First-principles data

With DD-r²SCAN, we obtain for the $\mathrm{Ta_{Hf}}$–$\mathrm{Sc_{Hf}}$ center in ferroelectric orthorhombic HfO$_2$ (lowest formation energy configuration for each q) (remark: the supercell may bias an open shell's anisotropy; not checked against measurements) a strain derivative of the defect formation energy, dE_f/dε, for biaxial tension in the (001) plane, q = +1, E$_F$ at the VBM of 76 meV/% and a dE_f/dε (uniaxial stress ∥ [100], tensile ε > 0, q = +1, E$_F$ = E$_{VBM}$) of 9 meV/%.

With DFT-HSE06, we obtain for the $\mathrm{Sc_{Zr}}$–$\mathrm{Cl_{O}}$ center in monoclinic ZrO$_2$ (P2$_1$/c) (lowest formation energy configuration for each q) (remark: the supercell may bias an open shell's anisotropy; unreliable, as a carrier is only weakly bound; not checked against measurements) a strain derivative of the defect formation energy, dE_f/dε, for biaxial tension in the (001) plane, q = -1, E$_F$ at the VBM of -233 meV/% and a dE_f/dε (uniaxial stress ∥ [100], tensile ε > 0, q = -1, E$_F$ = E$_{VBM}$) of -68 meV/%.